beta-gallium sesquioxide, K_Ga defect, charge +2, spin 2, on the Ga site with 4 O at a mean 1.84 Å, about C1 symmetry, nucleus: Ga with 6 O at 1.87 to 2.10 Å, 5.03 Å from the atom with the most spin | DD-PBE0 on HSE06 geometries (remark: a lower, rearranged state exists; the ground state is unsure) | e²qQ/h for ⁶⁹Ga: -25.1 MHz | spin density integrated over the atom's Voronoi cell: -0.011 electrons
alpha-gallium mononitride, Li_Ga-Fe_Ga complex, charge +1, spin 3, about Cs symmetry, nucleus: Ga with 4 N at 1.93 to 1.95 Å, 4.54 Å from the atom with the most spin, mean of 2 alike | r2SCAN on HSE06 geometries (remark: may be spin-contaminated) | e²qQ/h for ⁶⁹Ga: 12.0 MHz | spin density integrated over the atom's Voronoi cell: -0.006 electrons